Task: estimate the HSE06 result for Mg$_{2}$Hg$_{4}$TeSe$_{5}$ (Cm).
Answer: highest Γ-point phonon frequency of the simulation cell 283.3 1/cm and enthalpy of mixing ΔH$_{mix}$ from the Imm2 end members MgHg$_{2}$Te$_{3}$ and MgHg$_{2}$Se$_{3}$ 14.04 meV/atom

Task: estimate the rev-vdW-DF2 result for AuGaSTe (I2$_{1}$2$_{1}$2$_{1}$).
Answer: enthalpy of formation -0.2 eV per atom

Q: What does HSE06 give for ZrPd$_{2}$Au (Fmmm)?
A: The density of states within about 0.4 eV of the Fermi energy is 0.267 states/eV per atom.

Task: estimate the RS-DDH result for MgCd$_{2}$S$_{3}$ (P$\bar{3}$m1) (+3% biaxial strain in the (0001) plane).
Answer: theoretical E$_{g}$^dir 2.532 eV

Q: What does r2SCAN give for Hf$_{5}$BN$_{4}$ (I4/m)?
A: The lattice parameter a is 7.262 Å, the c-axis lattice parameter is 4.565 Å, the density ρ is 13.23 g cm⁻³, the mean distance to the closest neighbouring atom is 2.268 Å, the shortest N–neighbor distance in the first coordination shell is 2.264 Å and the largest N–ligand distance in the first coordination shell is 2.316 Å.

Q: What does HSE06+D3(BJ) give for IBr (P2$_{1}$/c) (at 3 GPa)?
A: The theoretical electronic band gap is 2.4 eV.

Task: estimate the optPBE-vdW result for Ti$_{3}$Ni$_{2}$Ag$_{3}$ (P$\bar{6}$2m).
Answer: enthalpy of formation -0.2 eV per atom

Task: estimate the r2SCAN result for Be$_{2}$Nb (P6/mmm).
Answer: density ρ 5.287 g cm⁻³, mean distance to the closest neighbouring atom 2.269 Å, lattice parameter a 3.650 Å, c-axis lattice parameter 3.019 Å and average nearest-neighbor distance at the 12-coordinate Nb site 2.592 Å
As measured, Be2Nb (Fd-3m) has a density of 5.279 g/cm³ (X-ray density).

Task: estimate the AFQMC result for TlCl (Cmcm).
Answer: crystal binding energy relative to isolated atoms 3.025 eV per atom
In experiments on TlCl (Pm-3m), the cohesive energy is 2.6 eV per atom.

Task: estimate the PET-OMat-S (machine-learned potential) result for TaMo$_{5}$Pt$_{2}$ (P$\bar{4}$m2) (remark: without LO-TO splitting).
Answer: maximum zone-center phonon frequency (no LO-TO splitting) 268 1/cm

Task: estimate the HSE06 result for MgTiZn (P4/nmm) (on the lattice of MgHfZn).
Answer: density of states within about 0.2 eV of the Fermi energy 0.525 states/eV per atom

Task: estimate the r2SCAN0 result for Al$_{4}$PAs$_{2}$Sb (P$\bar{4}$m2).
Answer: theoretical electronic band gap 2.5 eV

Q: What does r2SCAN give for marcasite FeTe$_{2}$ (Pnnm) (at 4.5 GPa)?
A: The B$_{0}$ is 120 GPa.

Q: What does PBEsol give for ZrCoZnIn (F$\bar{4}$3m) (remark: without LO-TO splitting)?
A: The maximum zone-center phonon frequency (no LO-TO splitting) is 215 1/cm.

Task: estimate the PBEsol result for RuWO$_{5}$ (Amm2).
Answer: volume per atom 13 Å³/atom

Q: What does HSE06 give for RhCoP (F$\bar{4}$3m)?
A: The enthalpy of formation is -0.6 eV per atom.